r2SCAN predicts that Ta2MoFe (space group Fm-3m) has a ΔHf of -0.1 eV per atom. derived from displacements and Berry phases for the dielectric response (r2SCAN+rVV10) gives Mg4MnTe4S (space group I-4) a mean wavenumber of the polar vibrational modes of 243 cm^-1. r2SCAN predicts that scheelite-type YAsO₄ (space group I4₁/a, No. 88) has a theoretical band-gap energy of 4.9 eV. r2SCAN predicts that LiYAlB₆ (space group Pmma, No. 51) has a ΔHf of -0.4 eV per atom. vdW-DF3-opt2 predicts that Li₂Ba₂GeSbS₂ (space group P-4m2, No. 115) has a cell volume per atom of 24 Å³ per atom. r2SCAN+rVV10 gives Cd5Si2As6 (space group P212121) a ρ of 5.62 g cm⁻³, a decomposition energy ΔEd (compound minus competing phases) of 100 meV atom⁻¹ and a cohesive energy (E_coh) of 2.74 eV per atom. r2SCAN predicts that BaPt₂S₃ (space group P4₁2₁2, No. 92) has a ΔHf of -1.2 eV per atom. HSE06 gives SrCdTaN₃ (space group Cc, No. 9) a magnetic moment of 0.0 Bohr magnetons per atom. r2SCAN gives the (103) surface plane of NaBa₃O₂ (space group Pmmn, No. 59) a specific surface energy of 0.2 J m⁻². Boltzmann transport at a constant relaxation time (r2SCAN's bands fitted to HSE06's, with spin-orbit coupling) gives antiperovskite Ba₃SnO (space group Pm-3m, No. 221) a S (n-type, 10²⁰ cm⁻³, 300 K, constant τ) of -70 uV/K, a conductivity effective mass at a hole concentration of 10²⁰ cm⁻³ and 300 K of 0.21 m0, a S (p-type, 10²⁰ cm⁻³, 300 K, constant τ) of 47 uV/K, an n-type power factor anisotropy at room temperature (best-axis peak over worst-axis value at the same doping) of 1.0, a p-type power factor anisotropy at room temperature (best-axis peak over worst-axis value at the same doping) of 1.0 and an n-type Nv*K* at room temperature and a carrier density of 10²⁰ cm⁻³ of 2.6. HSE06 gives Si₃F₁₀ (space group P2₁, No. 4) a magnetic moment of 0.0 Bohr magnetons per atom. r2SCAN gives La₂Ta₃O₈S₂ (space group Pnnm, No. 58) a static k value of 23. r2SCAN gives Ti₃GaC₂ MAX phase an incompressibility of 173 GPa. r2SCAN+rVV10 predicts that KLiBa₂Ag₂Po₂Te₄ (space group Pmmn, No. 59) has a cell volume per atom of 32 Å³ per atom. r2SCAN+U predicts that Tl₂CuO₄ (space group I4₁/a, No. 88) has a ρ of 8.78 g cm⁻³ and a decomposition energy ΔEd (compound minus competing phases) of 143 meV atom⁻¹. r2SCAN gives Zn₃GaAl₄ (space group P3m1, No. 156) a shear elastic modulus of 25 GPa and an E of 68 GPa.